First-principles data

- ZnSiS3 [Cc, No. 9]: PBE m_e* 0.63 m0